Calculated properties

PET-MAD-S 1.6 (machine-learned potential) run on Y2GaAs3 (space group No. 187) (remark: without LO-TO splitting) finished: maximum zone-center phonon frequency (no LO-TO splitting) = 217 cm-1
PET-OMat-S (machine-learned potential) run on MnFeNi6 (space group No. 123), (100) biaxial strain, ε = +1% finished: average volume per atom = 11.2 Å³/atom
HSE06@PBE run on Li2TaNbO6 (space group No. 225) finished: computed energy gap = 3.83 eV
PBEsol run on Ga2AlAs3 (space group Imm2), -0.8% uniaxial strain along [010] finished: cell length a = 4.026 Å, unit-cell parameter b = 11.97 Å, unit-cell edge length c = 5.705 Å, ρ = 4.724 g/cc, mean nearest-neighbour distance = 2.456 Å, minimum distance from As to its nearest neighbors = 2.454 Å
PBE run on NiCuAl2 (space group No. 123) finished: second-order elastic constant C33 = 170.4 GPa, second-order elastic constant C44 = 106.5 GPa
PBEsol run on CoRu (space group No. 221) finished: average volume per atom = 12.0 Å³/atom
r2SCAN run on WMo3S3Se5 (space group No. 156), applied [0001]–[1-100] shear of +1.5% finished: hole effective mass m_h* harmonically averaged over directions = 1.048 m_0
vdW-DF2 run on ordered In0.5Al1.5O3 (space group No. 8), cell parameters taken from InGa3O6 finished: average electron effective mass = 0.30 m_0
GW (G0W0 from PBE) run on TaO2F (space group No. 123), uniaxial [110] strain of +0.75% finished: computed energy gap = 2.89 eV; vs experiment: unstrained TaO2F (Pm-3m): optical gap = 4.1 eV (powder, diffuse reflectance)
HSE06@PBE run on Ge5SiN8 (space group R-3m) finished: computed E_g^dir = 3.252 eV
r2SCAN run on Pt4Ni4GeSi7 (space group No. 6) finished: near-Fermi-level density of states (DOS, window half-width ≈ 0.4 eV) = 0.304 states/eV per atom
revPBE run on K4AgAlSn2 (space group No. 12) finished: E_f = -0.19 eV atom⁻¹